{"formula": "SiMe3(NEt2) adsorbed on bare monoclinic WO3(001)", "case": "coverage 0.92 per nm², intact", "xc": "r²SCAN+rVV10", "remark": "the gap nearly closes, so it's sensitive to the cell and method; at best metastable, as a reacted form is lower in r2SCAN+rVV10", "dispersion component of the adsorption energy from the nonlocal correlation functional [eV]": -0.49}
{"formula": "the gas-phase reaction HfCl3(OtBu) → HfCl3(OH) + Me2C=CH2", "xc": "ωB97M-V//PBE0-D3(BJ)", "remark": "not checked against measurements", "reaction enthalpy change, ΔH_rxn (298 K) [kJ mol⁻¹]": 80.9, "ΔG_r at 298 K and 1 bar [kJ mol⁻¹]": 26, "ΔG_r at 500 K and 1 bar [kJ mol⁻¹]": -15, "ΔG_r at 700 K and 1 bar [kJ mol⁻¹]": -56}
{"formula": "TiSi2(001) (Strukturbericht C54, clean surface)", "case": "surface Si atom (bonded to 3 Si and 4 Ti, and to C of the adsorbate; 0.2 Å above the adsorbate-free surface's top heavy atom) beside intact adsorbed acetylacetone (enol), coverage 0.64 per nm²", "xc": "r²SCAN on r²SCAN+rVV10 geometries", "remark": "the thin slab distorts; the surface is metastable, as it has a lower form", "Bader charge on Si in the ground state [e]": 0.17, "net Bader charge of the core-ionized silicon atom, core-hole charge included [e]": -0.54}
{"formula": "amorphous In-Zn oxide (In:Zn = 1:3)", "case": "In atom (neighbours O at 2.03, 2.09, 2.12, 2.24 and 2.26 Å; nearest metal Zn at 3.01 Å; 3.2 Å from the defect) at interstitial H (charge 0; as H on metal; nearest metals Zn at 1.8 Å, Zn at 2.0 Å, In at 2.3 Å, In at 3.0 Å and Zn at 3.1 Å)", "xc": "r2SCAN", "remark": "a learned potential made the glass; the structure isn't a minimum in HSE06; this method's Ga and In couplings were 30 to 70% too small in two measured radicals; the isotropic part lacks core polarization; this form is never the stable one in HSE06", "isotropic hyperfine interaction with the indium-115 nucleus [MHz]": -49.2, "¹¹⁵In hyperfine coupling tensor principal component (smallest in magnitude) [MHz]": -48.9, "¹¹⁵In hyperfine coupling tensor principal component (intermediate in magnitude) [MHz]": -49.1, "principal hyperfine parameter A_ii of ¹¹⁵In (largest in magnitude) [MHz]": -49.5}
{"formula": "(2,4-dimethylpentadienyl)(ethylcyclopentadienyl)ruthenium adsorbed on bare β-Mo2N(001)", "case": "coverage 0.69 per nm², intact", "xc": "r²SCAN+rVV10", "remark": "this method missed its lab check; partly dissociated, with a bond stretched by over 18%; the surface is metastable, as it has a lower form", "adsorbate binding energy E_b (more negative = stronger binding) [eV]": -3.08}
{"formula": "an isolated pair of neutral N and Tl atoms", "case": "lowest electronic state found, relative to the separate atoms", "xc": "scalar-relativistic r²SCAN", "remark": "not checked against measurements; lacks spin-orbit coupling, which matters here", "interaction energy at a separation of 1.4 Å [eV]": 7.863, "interaction energy at a separation of 1.5 Å [eV]": 4.156, "interaction energy at a separation of 1.6 Å [eV]": 2.001, "interaction energy at a separation of 1.8 Å [eV]": -0.496, "interaction energy at a separation of 2 Å [eV]": -1.367}
{"formula": "amorphous In-Ga-Zn oxide (In:Ga:Zn = 1:1:2)", "case": "O atom (bonded to 1 In and 2 Zn at 1.88 to 2.08 Å), defect-free, quenched sample 3", "xc": "HSE06 on r²SCAN geometries", "remark": "such values missed their lab check; a learned potential made the glass", "¹⁷O QCC (C_Q) [MHz]": 4.58}
{"formula": "gas-phase dissociative ionization e⁻ + SiH2(NHMe2) → SiH(NHMe2)⁺ + H + 2 e⁻", "xc": "ωB97M-V//ωB97X-D3(BJ)", "remark": "not checked against measurements", "E_th (thermochemical, 0 K) [eV]": 9.28}
{"formula": "4H-SiC", "case": "Co interstitial defect (Co_i), 4H polytype, charge +1, spin 1, about C3v symmetry, nucleus: C with 4 Si at 1.88 to 1.90 Å, 5.01 Å from the atom with the most spin, mean of 6 alike", "xc": "HSE06", "¹³C Fermi contact term a [MHz]": 1.41, "anisotropic ¹³C HFC A_aniso (A∥ = A_iso + 2A_aniso) [MHz]": 0.20, "atomic spin population (Voronoi partitioning) [electrons]": 0.002, "atomic p spin population ρ_p (PAW sphere) [electrons]": 0.001}
{"formula": "gaseous Mg(OtBu)2", "xc": "PBE0-D3(BJ)", "permanent dipole moment [D]": 0.01, "highest occupied molecular orbital eigenvalue, ε_HOMO [eV]": -7.09, "computed HOMO-LUMO energy gap [eV]": 6.02, "zero-point energy (ZPE) [kJ mol⁻¹]": 657.4, "molar entropy under standard conditions of pressure, 298 K [J/(mol K)]": 514, "harmonic wavenumber of the strongest infrared band [1/cm]": 1274}
{"formula": "otherwise Cl-covered Si(001)-2×1", "case": "reaction PH2C(CH3)3(g) → PHC(CH3)3* + H* (dissociative adsorption) at the two atoms of one dimer (bare Si and bare Si), 2.36 nm² cell", "xc": "transition-state theory on rev-vdW-DF2//r²SCAN+rVV10", "remark": "r2SCAN+rVV10 missed its lab check on barriers", "log10 of the rate constant in s⁻¹ from the adsorbed state at 400 °C": 6.9, "log10 of the rate constant in s⁻¹ from the adsorbed state at 600 °C": 8.3, "log10 of the rate constant in s⁻¹ from the adsorbed state at 800 °C": 9.2, "log10 of the rate constant in s⁻¹ from the adsorbed state at 1000 °C": 9.8}
{"formula": "amorphous In-Ga-Zn oxide (In:Ga:Zn = 2:1:2)", "case": "O atom (bonded to 2 In and 2 Zn at 1.91 to 2.26 Å), defect-free, quenched sample 3", "xc": "HSE06 on r²SCAN geometries", "remark": "such values missed their lab check; a learned potential made the glass", "¹⁷O QCC (C_Q) [MHz]": 2.46}
{"formula": "polar orthorhombic (Pca21) ZrO2 with Zn on 3.12% of the cation sites and compensating vacancies on 1.56% of the O sites", "case": "(001) film at 0% biaxial strain, one quasi-random Zr31ZnO63 cell", "xc": "PBEsol", "remark": "not checked against measurements", "unit-cell edge length a [angstrom]": 5.251, "unit-cell dimension along the b axis [angstrom]": 5.049, "cell length c [angstrom]": 5.083}
{"formula": "O⁻ formation from gaseous CF3O by electron-induced ion-pair dissociation, leaving CF3⁺", "case": "parent molecule: trifluoromethoxy radical", "xc": "B2GP-PLYP-D3(BJ)//ωB97X-D3(BJ)", "remark": "not checked against measurements", "E_th (thermochemical, 0 K) [eV]": 11.75}
{"formula": "amorphous Al2O3 with 7.2 OH per nm²", "case": "tetrakis(dimethylamido)titanium adsorbed, 1.11 nm² cell, gas at 10 Pa", "xc": "transition-state theory on HSE06-D3(BJ)//r²SCAN+rVV10", "remark": "not checked against measurements; one patch of a glass that a learned potential made; the slab has a lower form", "base-10 logarithm of the equilibrium fractional coverage of the intact adsorbate at 250 °C, without reactions": -4.7}
{"formula": "InAs (F-43m) with Si on 3.7% of the As sites (6.6×10²⁰ cm⁻³)", "case": "periodic array of neutral dopants, at the undoped r2SCAN+rVV10 lattice, no spin-orbit coupling", "xc": "TASK on r²SCAN geometries", "remark": "not checked against measurements", "ε_v − ε_F [eV]": 0.207, "energy difference between the conduction band edge and the Fermi level (E_c − E_F) [eV]": 0.847}
{"formula": "InGaZnO4 in a low-density amorphous state at 5.53 g/cm³", "case": "O atom (bonded to 1 In and 2 Zn; 1.56 Å from the defect) at interstitial H (charge -1; as a hydroxyl; nearest metals Ga at 2.4 Å, Ga at 2.5 Å, Zn at 2.5 Å, Zn at 2.7 Å and In at 2.9 Å)", "xc": "LAK on r²SCAN geometries", "remark": "such values missed their lab check; a learned potential made the glass; metals trap two of the electrons, and in HSE06 such forms are almost never as stable as charge +1; includes a lasting rearrangement of the glass", "¹⁷O QCC (C_Q) [MHz]": 3.02}
{"formula": "inward diffusion of H at the Al-terminated θ-CuAl2(001) surface", "case": "the most weakly bound atom of an adsorbed layer of 9.6 H atoms/nm² (7 per cell), with the others left on the surface, from its most stable site on the surface to that up to 2.15 Å deep", "xc": "rev-vdW-DF2", "remark": "not checked against measurements; the saddle leads to a state with another adatom moved", "overall ΔE‡ (no ZPE correction) [eV]": 0.68, "zero-point vibrational energy (ZPVE) correction to the barrier height [eV]": -0.06, "rate prefactor ν at 300 °C [s⁻¹]": 7e+12}
{"formula": "gas-phase electron-impact dissociative ionization HfH2F2 + e⁻ → H⁺ + HfHF2 + 2e⁻", "xc": "B2GP-PLYP-D3(BJ)//ωB97X-D3(BJ)", "remark": "not checked against measurements", "E_th (thermochemical, 0 K) [eV]": 16.93}
{"formula": "interstitial H in amorphous In-Ga oxide (In:Ga = 3:1)", "case": "180-atom sample no. 3, Fermi level at the conduction band minimum, against ½H2", "xc": "DD-PBE0", "remark": "a learned potential made the glass; not checked against measurements", "formation energy E^f[X^q] of the lowest-energy site, q = +1 [eV]": -1.05, "formation energy at the energetically preferred site for net charge -1, taking only the hydride form for the -1 state [eV]": 0.90, "defect formation energy at the lowest-energy site (q = -1, OH beside two trapped electrons) [eV]": 0.34}
{"formula": "wurtzite GaN doped with 16.7% La on the cation sites", "case": "(0001) film at -3% biaxial strain, one quasi-random Ga40La8N48 cell", "xc": "PBEsol", "remark": "not checked against measurements", "stiffened longitudinal acoustic velocity along c [km/s]": 6.88}
{"formula": "amorphous Ga-Zn oxide (Ga:Zn = 1:5)", "case": "O atom (bonded to 4 Zn; 2.95 Å from the defect) at an O vacancy holding one H (charge -1; as H on metal; the missing O was bonded to 4 Zn; nearest metals Zn at 1.4 Å, Zn at 1.6 Å, Zn at 1.8 Å, Zn at 2.2 Å and Zn at 3.6 Å)", "xc": "HSE06 on r²SCAN geometries", "remark": "such values missed their lab check; a learned potential made the glass; metals trap two of the electrons, and in HSE06 such forms are almost never as stable as charge +1", "¹⁷O QCC (C_Q) [MHz]": -1.90}
{"formula": "β-Si3N4(0001) (OH: 6.0 nm⁻², NH: 6.0 nm⁻²)", "case": "etch step (*N)2(*NH)SiF + HF(g) → (*N)(*NH)SiF2 + *NH (HF breaking the Si-N back bond (to *N)), 1.50 nm² cell", "xc": "transition-state theory on HSE06-D3(BJ)//r²SCAN+rVV10 with a CCSD(T) cluster correction", "remark": "r2SCAN+rVV10 missed its lab check on barriers; the saddle may be that of another motion; the surface is metastable, as it has a lower form", "log10 of the reaction rate per free site in s⁻¹ from the gas phase at 1 Torr and 25 °C": -14.7, "log10 of the reaction rate per free site in s⁻¹ from the gas phase at 1 Torr and 250 °C": -7.6, "log10 of the reaction rate per free site in s⁻¹ from the gas phase at 1 Torr and 600 °C": -3.8, "log10 of the rate constant in s⁻¹ for reaction from the adsorbed state at 25 °C": -11.6, "log10 of the rate constant in s⁻¹ for reaction from the adsorbed state at 250 °C": -1.7, "log10 of the rate constant in s⁻¹ for reaction from the adsorbed state at 600 °C": 3.6}
{"formula": "aqueous cleavage of the Si-O bond of Si(CH3)3-OSi(OH)3 (a cluster model of a silylated oxide or low-k film) by HCl", "case": "3 further explicit waters, etchant at 1 mol/L, its parts already together, direct path with no adduct", "xc": "ωB97M-V/SMD//B3LYP-D4", "remark": "this method missed its lab check", "ΔG‡ at 25 °C (maximum rise in G from the reactants or any prior minimum) [kJ mol⁻¹]": 95.7, "log10 of the Eyring rate constant per bond (s⁻¹) at 25 °C and 1 M preassociated etchant": -4.0}